Calculated properties

Crystal  Space group  Functional  Remark  ΔEf [eV/atom]  measured
Pd3Nb2Te8  Pbam  DFT (r2SCAN)  -  -0.49  -
Ta₃Cr₃N₄  No. 99  LAK  doubtful: it includes the strain energy of another functional's geometry  -0.58  -
TiSn₂S₃Se₃  No. 156  PBE+D3(BJ)  -  -0.69  -
InBNAs  No. 160  DFT (PBEsol)  doubtful: it includes the strain energy of another functional's geometry  -0.11  -
NaBaNbBiO₆  No. 216  MACE-MPA-0 (machine-learned potential)  -  -2.21  -
Hf₉Mn₄P  No. 194  DFT (PBE)  -  -0.28  -
LaGd3O6  P3m1  MACE-MPA-0 (machine-learned potential)  -  -3.58  -
SnCdSeTe  No. 160  DFT-LDA  -  -0.32  -
cubic lead zirconium oxide  -  DFT (PBE)  -  -2.41  -
MgHg₅S₆  No. 8  PET-OMat-S (machine-learned potential)  -  -0.33  -
HfGe₂SiO₈  No. 3  SCAN  doubtful: it includes the strain energy of another functional's geometry  -2.57  -
Pb2ZrSnO6  Pmm2  MS2  doubtful: it includes the strain energy of another functional's geometry  -2.14  -
W₂GeSi₃  No. 8  r2SCAN+rVV10  doubtful: it includes the strain energy of another functional's geometry  -0.21  -
PbZnS₂  No. 187  MACE-MPA-0 (machine-learned potential)  -  -0.29  -
TiGeO4  F-43m  DFT (r2SCAN)  -  -2.48  -
magnesium peroxide  No. 136  revTPSS  doubtful: it includes the strain energy of another functional's geometry  -0.84  MgO2 (Pa-3): formation enthalpy = -148.9 kcal/mol (298 K)
Ca4CBr4  I4/mmm  DFT (PBE)  doubtful: it includes the strain energy of another functional's geometry  -1.32  -
VNbSiN  R3m  PET-OMat-S (machine-learned potential)  -  -0.63  -
HgGeAsBi  No. 160  DFT-LDA  -  0.26  -
Mn₂CuZn  No. 123  PET-OMat-S (machine-learned potential)  not the ground state  0.11  -
K₄SnP₂  No. 166  DFT (PBEsol)  -  -0.15  -
Pb4CdSeTe4  R3m  DFT (PBE)  -  -0.41  -
MgSn₃O₄  No. 99  r2SCAN+rVV10  doubtful: it includes the strain energy of another functional's geometry  -1.70  -
ThFe₄Al₈  No. 139  DFT (PBEsol)  -  -0.41  -